{"compound": "glassy InGaZnO4", "system": "Ga atom (bonded to 5 O; 3.47 Å from the defect) at an O vacancy (charge +2; the missing O was bonded to 1 In, 2 Ga and 1 Zn; nearest metals Ga at 2.2 Å, Ga at 2.2 Å, In at 2.3 Å, Zn at 2.7 Å and In at 3.3 Å)", "method": "LAK on r2SCAN geometries", "remark": "such values missed their lab check; a learned potential made the glass; the sign means little, as η is near 1", "NQCC C_Q for Ga-71 [MHz]": 9.3}